- β-Si3N4(0001) with mixed NH2 (6.0 per nm²) and NH (6.0 per nm²) termination, reaction N-H* + SiMe(NMe2)3 → N-SiMe(NMe2)2* + HNMe2 (first ligand exchange), 1.50 nm² cell: r2SCAN+rVV10 length of the new Si-N bond in the product 1.72 Å